Simulation summary

* amorphous Si₃N₄ with surface densities of 4.3 NH₂ and 4.3 NH per nm², reaction N-H* + TaCl5 → N-TaCl4* + HCl, A = 1.16 nm², P = 10 Pa: transition-state theory on ωB97M-V//r²SCAN+rVV10 (remark: r2SCAN+rVV10 missed its lab check on sticking probabilities; its edge-sharing tetrahedra may be unusually reactive; one patch of a glass that a learned potential made; the slab has a lower form) log10 of the probability of reaction per gas-surface collision at 250 °C 0.0
* fluorine-passivated Si(111) surface with one F per outermost Si atom: HSE06 ΔSCF on r²SCAN+rVV10 geometries (remark: an idealized termination) interior Si 2p3/2 BE (depth ≈ 5 Å, vs. E_vac, one-point calibration to experiment) 106.18 eV
* ZnInGaO₄ [#160], Be_Ga center: HSE06 (remark: the host's gap may be too narrow; not checked against measurements) (0/1-) CTL above the VBM 1.30 eV, (0/1-) CTL below the CBM 1.74 eV
* polar orthorhombic HfO₂ (space group 29) with cation-site Sr at 3.12% and compensating O vacancies on 1.56% of the O sublattice, (111) film, -3% biaxial strain, Hf₃₁SrO₆₃ SQS cell, single domain, axis 1 = long axis, axis 3 ∥ P (fluorite reference): PBEsol (remark: not checked against measurements) e33 piezoelectric coefficient -2.17 C/m2, e31 piezoelectric coefficient -1.13 C/m2, e32 piezoelectric coefficient -1.85 C/m2, e15 piezoelectric coefficient -0.11 C/m2, e24 piezoelectric coefficient 0.70 C/m2